Simulation summary

Within r²SCAN, Na2LaSbTe4 (P2/m) (remark: doubtful) is found to have an average electron effective mass of 0.25 m_e. Al5GaTe6 (Cm) was studied in r2SCAN+D3(BJ) (remark: doubtful), where its average electron effective mass equals 0.29 m_e. Within r2SCAN+rVV10, Cu2CrS4 (I-42m) is found to have an average electron effective mass of 1.59 m_e. BaO6PbTi2 (Pmm2) was studied in HISS, where its average electron effective mass equals 0.80 m_e. Within GGA-PBEsol, Pb6Se5Te (P-3m1) (remark: doubtful: the gap is so narrow that the bands may be inverted) is found to have an average electron effective mass of 0.11 m_e. Within r²SCAN, As2CdCoMgO8 (P1) is found to have an average electron effective mass of 0.40 m_e. A two-dimensional crystal of ordered W0.6Mo0.4SSe (Cm) (2 layers) was studied in HSE06+D3(BJ), where its average electron effective mass equals 0.37 m_e. Within GLLB-SC, a two-dimensional crystal of ordered Hf0.25Zr0.75S2 (P2/m) (1 layer) (remark: doubtful) is found to have an average electron effective mass of 0.53 m_e. BeCd3Te2Se2 (Cmm2) was studied in GGA-PBEsol, where its average electron effective mass equals 0.10 m_e. Within r²SCAN, GeInTe3 (P-31m) is found to have an average electron effective mass of 0.39 m_e. Within SCAN+rVV10, ordered Sc0.2In0.8N (I4/m) is found to have an average electron effective mass of 0.14 m_e. Within GGA-PBEsol, KPbRb3SnZn2 (Pm) is found to have an average electron effective mass of 0.32 m_e. Sc4AlInN6 (Cmmm) was studied in GGA-PBEsol (remark: doubtful), where its average electron effective mass equals 0.24 m_e. ordered In0.8Ga0.2As (I-4) was studied in r²SCAN (remark: doubtful: the gap is so narrow that the bands may be inverted), where its average electron effective mass equals 0.01 m_e. K4AuCuAs2 (C2/m) was studied in MS1, where its average electron effective mass equals 0.38 m_e. ordered Mg0.5Cd0.5S0.5Se0.5 (Cm) was studied in r2SCAN+D4, where its average electron effective mass equals 0.20 m_e. Within optB88-vdW, Ga2InSSeTe (Cm) is found to have an average electron effective mass of 0.24 m_e. CdZn3S3Te (Imm2) was studied in r²SCAN, where its average electron effective mass equals 0.17 m_e. Within GGA-PBEsol, BeS3Te2Zn4 (R3m) is found to have an average electron effective mass of 0.15 m_e. Within rev-vdW-DF2, a two-dimensional crystal of PbSnTe2 (Amm2) (1 layer) is found to have an average electron effective mass of 0.10 m_e. Within r2SCAN+rVV10, Ca4MnHgO6 (C2/m) is found to have an average electron effective mass of 0.57 m_e. Within GGA-PBEsol, BaAu2SnSe2S2 (C2) is found to have an average electron effective mass of 0.39 m_e. AlGa2In3P6 (Cm) was studied in vdW-DF-C09, where its average electron effective mass equals 0.11 m_e. BeCd4SeS4 (P1) was studied in GGA-PBEsol, where its average electron effective mass equals 0.14 m_e.